HSE06 run on Cu2CdGeS3Te (010) surface (space group Cm), 7.9 Å thick layer finished: surface energy per unit area = 0.37 J m⁻²
BEEF-vdW run on YCoSi (space group P4/nmm), (100) surface, 5.9 Å film (remark: doubtful: it includes the strain energy of another functional's geometry) finished: surface energy per unit area = 1.73 J m⁻²
MACE-MPA-0 (machine-learned potential) run on Au3In5Sn (010) surface (space group Imm2), 13.9 Å thick layer finished: surface energy per unit area = 0.50 J m⁻²
HSE06 run on Y3Se2 (11-20) surface (space group R-3c), 13.7 Å thick layer (remark: doubtful: it includes the strain energy of another functional's geometry) finished: surface energy per unit area = 0.86 J m⁻²
HSEsol run on Nb4Au (100) surface (space group C2/m), 6.7 Å thick layer (remark: doubtful: it includes the strain energy of another functional's geometry) finished: surface energy per unit area = 3.73 J m⁻²
SevenNet-0 (machine-learned potential) run on HfGe2BiO8 (100) surface (space group I-4m2), 10.2 Å thick layer finished: surface energy per unit area = 0.52 J m⁻²
PBEsol run on Au3Cu3Ga (0001) surface (space group P63/m), 11.2 Å thick layer finished: surface energy per unit area = 1.09 J m⁻²
PET-OMat-S (machine-learned potential) run on Ruddlesden-Popper Ba2SnO4 (space group I4/mmm), (100) surface, 8.3 Å film finished: surface energy per unit area = 0.74 J m⁻²
HSE06 run on Ir2Rh (space group P-3m1), (0001) surface, 6.6 Å film (remark: doubtful: it includes the strain energy of another functional's geometry) finished: surface energy per unit area = 2.55 J m⁻²
PET-OMAD-S (machine-learned potential) run on LiLaAg2P2 (10-10) surface (space group P-3m1), 11.1 Å thick layer finished: surface energy per unit area = 1.09 J m⁻²
r²SCAN+SOC run on HgTlCl (space group P4/nmm), (100) surface, 4.4 Å film finished: surface energy per unit area = 0.18 J m⁻²
SOGGA run on CaRh2GaSi (space group P4/nmm), (100) surface, 6.2 Å film (remark: doubtful: it includes the strain energy of another functional's geometry) finished: surface energy per unit area = 1.58 J m⁻²
LDA+SOC run on Pt2Cu (001) surface (space group I4/mmm), 11.2 Å thick layer finished: surface energy per unit area = 2.44 J m⁻²
PET-OMAD-S (machine-learned potential) run on K2CdSnS4 (100) surface (space group I-4), 10.9 Å thick layer finished: surface energy per unit area = 0.22 J m⁻²
HSE06 run on ScAlGe (100) surface (space group C2/m), 12.3 Å thick layer (remark: doubtful: it includes the strain energy of another functional's geometry) finished: surface energy per unit area = 1.05 J m⁻²
r²SCAN+SOC run on Au2Al (110) surface (space group Fm-3m), 12.7 Å thick layer (remark: doubtful: it includes the strain energy of another functional's geometry) finished: surface energy per unit area = 0.96 J m⁻²